{"compound": "HfTiO4", "space_group": "P21/m", "system": "(010) surface, 7.3 Å film", "method": "PBE", "ionisation energy [eV]": 7.36}
{"compound": "SnPb₃TeS₃", "space_group": "P4/mmm", "method": "PBE", "crystal density [g/cm^3]": 6.981, "mean nearest-neighbour (NN) spacing [Å]": 3.010, "lattice parameter a [Å]": 4.324, "unit-cell parameter c [Å]": 12.27, "mean S–neighbor distance (6 nearest neighbors) [Å]": 3.047, "mean Te–neighbor distance (6 nearest neighbors) [Å]": 3.106}
{"compound": "MgCuSn", "space_group": "F-43m", "system": "(110) surface, 6.5 Å film", "method": "rev-vdW-DF2", "WF [eV]": 4.28}
{"compound": "ordered Ge₀.₇Si₀.₃", "space_group": "Cm", "system": "neutral silicon vacancy (V_Si) (site 3 of 3), supercell size: 30 atoms, chemical potential limit: Si-rich", "method": "PBEsol", "E_form [eV]": 2.47}
{"compound": "InGa₂As₃ (indium gallium arsenide)", "space_group": "Imm2", "method": "PBE+D3", "calculated band gap Eg [eV]": 0.25}
{"compound": "Zr₃NbN₄ (zirconium niobium nitride)", "space_group": "Cmmm", "system": "substitutional fluorine on the nitrogen site (F_N) (next to 1 Nb and 5 Zr), 1/16 substitution", "method": "PBEsol", "lattice parameter a [Å]": 6.390, "length of lattice vector b [Å]": 9.073, "unit-cell parameter c [Å]": 3.195, "average distance from the impurity site to the 6 nearest atoms [Å]": 2.428, "volume change per atom [%]": 1.160}
{"compound": "Li₉Al₄ intermetallic", "space_group": "P-1", "system": "(110) facet, 13.0 Å thick", "method": "PBE", "surface formation energy [J/m²]": 0.94}
{"compound": "Ti₃F₆Br₄Cl₂", "space_group": "C2/m", "method": "optB88-vdW", "volume [A^3/atom]": 24.0}
{"compound": "LaGe₂TaO₈", "space_group": "I-4m2", "method": "r²SCAN+D3(BJ)-ATM", "C44 [GPa]": 57.06, "highest Γ-point phonon frequency of the simulation cell [cm^-1]": 895.7, "Poisson's ratio from the Hill-averaged bulk and shear moduli": 0.339, "polycrystalline longitudinal sound velocity [km s⁻¹]": 6.560, "transverse elastic wave velocity in the polycrystal [km s⁻¹]": 3.237, "Debye temperature from elastic constants [K]": 464.9}
{"compound": "Na₃Cl₂I", "space_group": "P-3m1", "system": "neutral sodium vacancy (V_Na) (next to 6 Cl), 24-atom host supercell", "method": "PBE", "remark": "doubtful: the moment doesn't fit the electron count, so bands are partly filled on this k-mesh", "M_tot per cell [Bohr magnetons]": 0.554, "maximum atom-resolved spin moment [Bohr magnetons]": 0.097}
{"compound": "Cd₂ZnTe₃ (cadmium zinc telluride)", "space_group": "Imm2", "system": "(100) facet, 6.7 Å thick", "method": "SevenNet-0 (machine-learned potential)", "surface formation energy [J/m²]": 0.19}
{"compound": "LaY2H6F3", "space_group": "R-3m", "method": "PBEsol", "Hill-averaged shear modulus GH [GPa]": 29.48, "Hill Young's modulus EH [GPa]": 77.28, "highest Γ-point phonon frequency of the simulation cell [cm^-1]": 1330, "E_mix (ref. LaH₂F and YH₂F, both P6/mmm) [meV atom⁻¹]": 6.678}
{"compound": "ordered Hf₀.₅Zr₀.₂₅Ti₀.₂₅NBr", "space_group": "Fmm2", "system": "atomically thin sheet, 1-layer slab", "method": "r²SCAN+D3(BJ)", "remark": "doubtful", "electron affinity (EA) [eV]": 4.89}
{"compound": "AlN (aluminum nitride)", "system": "(10-10) facet, 13.5 Å thick", "method": "PW91", "calculated band gap Eg [eV]": 2.65, "experiment": "bulk AlN (adamantine, P63mc): band gap 6.2 eV (300 K)"}
{"compound": "CaBeTiPb2", "space_group": "P4/nmm", "system": "(100) surface, 6.7 Å film", "method": "PBE", "WF [eV]": 3.77}
{"compound": "rh-In₂O₃", "method": "SevenNet-0 (machine-learned potential)", "formation energy from the elements [eV/atom]": -1.60, "experiment": "formation enthalpy -925.92 kJ/mol, or -1.9193 eV/atom (α, 298 K)"}
{"compound": "AlAs (aluminum arsenide)", "method": "r²SCAN", "lattice parameter a [Å]": 5.676, "experiment": "a = 5.662 Å (cubic)"}
{"compound": "AlSb", "space_group": "F-43m", "system": "(110) surface, 17.4 Å film", "method": "r²SCAN+rVV10", "ionisation energy [eV]": 5.08, "experiment": "ionisation energy 5.15 eV (single crystal, (110) face, photoelectric threshold)"}
{"compound": "ordered In₀.₆Ga₀.₄P₀.₈As₀.₂", "space_group": "Imm2", "system": "(010) facet, 6.1 Å thick", "method": "r²SCAN", "remark": "doubtful: it includes the strain energy of another functional's geometry", "surface formation energy [J/m²]": 0.79}
{"compound": "AgPS₃", "space_group": "C2/m", "system": "(010) facet, 6.7 Å thick", "method": "RPBE", "electron affinity (EA) [eV]": 3.54}
{"compound": "AgCuCl₂ (silver copper chloride)", "space_group": "P3m1", "method": "PET-OMat-S (machine-learned potential)", "volume [A^3/atom]": 23.0}
{"compound": "2H-WTe₂", "space_group": "P6₃/mmc", "system": "atomically thin sheet, 2 layers thick", "method": "PBE", "electron affinity (EA) [eV]": 2.88}
{"compound": "Fe", "space_group": "Fm-3m", "system": "(001) surface, 3.4 Å film", "method": "PBEsol", "remark": "doubtful", "mean nearest-neighbour (NN) spacing [Å]": 2.245, "slab thickness between the outermost nuclei [Å]": 1.463, "minimum interatomic distance [Å]": 2.245}
{"compound": "Zn₄Hg₂CdBeSe₄Te₄", "space_group": "Fmm2", "method": "PBE", "me* [m₀]": 0.07}
{"compound": "Al2Ni", "space_group": "P-3m1", "method": "PBE", "calculated band gap Eg [eV]": 0.00}
{"compound": "epsilon-FeSi", "space_group": "P2₁3", "system": "neutral silicon vacancy (V_Si), 32-atom host supercell", "method": "r²SCAN", "remark": "doubtful: the moment doesn't fit the electron count, so bands are partly filled on this k-mesh", "M_tot per cell [Bohr magnetons]": 21.15, "maximum atom-resolved spin moment [Bohr magnetons]": 1.993}
{"compound": "ordered In₀.₅Al₀.₅Sb", "space_group": "P3m1", "system": "neutral antisite indium on the antimony sublattice (In_Sb) (next to 3 Al and 1 In), relative to the pure elements, supercell of 36 atoms", "method": "PBEsol", "E_form [eV]": 1.69}
{"compound": "Ni2CuAl3", "space_group": "Cmmm", "system": "(010) surface, 18.4 Å film", "method": "PBEsol", "surface formation energy [J/m²]": 1.73}
{"compound": "VCoSi (vanadium cobalt silicide)", "space_group": "Pnma", "system": "(010) facet, 8.8 Å thick", "method": "r²SCAN", "surface formation energy [J/m²]": 3.24}
{"compound": "rock-salt HfC", "space_group": "Fm-3m", "system": "W substituting for Hf, 25% W", "method": "RPBE", "electronic DOS in a window of about ±0.4 eV centered on the Fermi energy [states/eV per atom]": 0.277}
{"compound": "ordered GeS₀.₅Se₀.₅", "space_group": "P2₁/m", "system": "atomically thin sheet, 2 layers thick", "method": "LDA", "electron affinity (EA) [eV]": 3.89}
{"compound": "In₂PBr", "space_group": "Pmn2₁", "method": "LDA", "remark": "without LO-TO splitting", "highest Γ-point phonon frequency [cm^-1]": 290}